At the r²SCAN+rVV10 level, trigonal RaMg2Sb2 in P-3m1, #164 shows a heat of formation of -0.90 eV/atom. At the r²SCAN+rVV10 level, monoclinic RbSc2Cl6 in C2/m, #12 shows a total magnetic moment per atom of 0.00 μB/atom. At the r²SCAN level, PtBi2S in R-3m shows a reflectance at a wavelength of 450 nm of 62 %, a reflectance at a wavelength of 550 nm of 64 %, a reflectance at a wavelength of 633 nm of 60 % and a reflectance at a wavelength of 650 nm of 59 %. At the r²SCAN level, Rh4ZnGe2 in P4/mmm shows a reflection dip wavelength λ_dip of 420 nm and a R at the reflectance dip of 42 %. According to r²SCAN shifted to the HSE06 gap, SrAl2Cm2O7 in I4/mmm has a static refractive index n(0) of 1.99, an ε∞ of 3.98, a n(589 nm) of 2.03, a Δn (long-wavelength limit) of 0.012, an optical birefringence at 589 nm of 0.010 and an Abbe value of 47. At the r²SCAN+rVV10 shifted to the HSE06 gap level, triclinic C22H28Br2N4O2PdS2 in P-1, #2 shows a direct absorption edge (α = 1 μm⁻¹) of 3.60 eV, a computed absorption onset relative to the band gap of 0.42 eV, a direct absorption edge (α = 10 μm⁻¹) of 3.70 eV, an optical absorption coefficient for vertical transitions at a wavelength of 589 nm of 0.00 per μm and an ideal solar cell efficiency η (thickness L = 0.5 μm, direct absorption) of 1.1 %. At the r²SCAN+rVV10 shifted to the HSE06 gap level, orthorhombic ScInS3 in Cmc21, #36 shows a static refractive index n(0) of 2.47, an ε∞ of 6.10, a n(589 nm) of 2.64, a Δn (long-wavelength limit) of 0.195, an optical birefringence at 589 nm of 0.244 and an Abbe value of 10. According to r²SCAN+U shifted to the HSE06 gap, monoclinic La2NiPtO6 in C2/m, #12 has a b-axis refractive index at 589 nm of 2.37, a RI at 589 nm (vibration direction 20° from a) of 2.38 and a n(589 nm) at 15° from c of 2.44.